ZrTi3O8 (P-4m2) (-0.75% uniaxial strain along [110]) was studied in GFN1-xTB (tight binding), where its volume equals 10.9 Å³/atom.
La2FeAlO6 (R-3) (+1.5% biaxial strain in the (0001) plane) was studied in CHGNet 0.3.0 (machine-learned potential) (remark: not the ground state), where its volume equals 12.0 Å³/atom.
In2Ga2Se3Te (#8) (ε_biax = +3% in the (100) plane) was studied in LDA, where its volume equals 27.9 Å³/atom.
Within PBE+U, Ba2Mg2CoF10 (#12) is found to have a volume of 13.9 Å³/atom.
Sn2NF4Br (#47) was studied in PBE, where its volume equals 22.4 Å³/atom.
Within PBEsol, MgCdSSe (P3m1) is found to have a volume of 25.4 Å³/atom.
Within r2SCAN, CdHgSeTe (#160) (uniaxially strained by +1% along [0001]) is found to have a volume of 32.4 Å³/atom.
Within SevenNet-l3i5 (machine-learned potential), TaNbS5 (#107) (remark: doubtful: it relaxed to a cell whose proportions differ from the given one's by over 8%) is found to have a volume of 35.2 Å³/atom.
LiSbS2 (#141) was studied in WC, where its volume equals 19.7 Å³/atom.
ordered Mg0.125Zn0.875O (#156) (ε_biax = -2% in the (0001) plane) was studied in rigid-ion Morse (force field), where its volume equals 11.5 Å³/atom.
Within PET-OMat-S (machine-learned potential), Ba2ScNbO6 (P4/mmm) (-2% biaxial strain in the (001) plane) is found to have a volume of 14.2 Å³/atom.
Within PBEsol, NiWMo2 (#35) (uniaxially strained by +1.6% along [100]) is found to have a volume of 14.3 Å³/atom.